Calculated properties

When a surface Mo atom (bonded to 2 O and 10 Mo, and to O of the adsorbate; 1.1 Å below the adsorbate-free surface's top heavy atom) beside intact adsorbed AlMe2(OiPr) on Mo(110)-(2×1) with 0.5 ML of O in threefold hollow sites (coverage 0.89 per nm²) is calculated with PBEsol ΔSCF on r²SCAN+rVV10 geometries (remark: its lab check passed, but had no case like this; at best metastable, as a reacted form is lower), the molybdenum 3d5/2 electron binding energy below the Fermi level after calibration against a single experimental peak is 228.34 eV and the Mo 3d5/2 CLS relative to the substrate component is 0.44 eV.

When a Mo atom (in Cl3Mo; bonded to 3 Cl, and to 3 Ru of the surface) of the adsorbed product of the step MoCl4* → MoCl3* + Cl* (earlier: MoCl5 dissociates at its bond to Cl) on pristine Ru(0001) (coverage 0.99 per nm²) is calculated with r²SCAN ΔSCF on r²SCAN+rVV10 geometries (remark: its lab check passed, but had no case like this; its calibration, in a metal, may not carry over; the product may have lower forms; less sure for a transition metal in a compound), the molybdenum 3d5/2 electron binding energy below the Fermi level after calibration against a single experimental peak is 228.25 eV.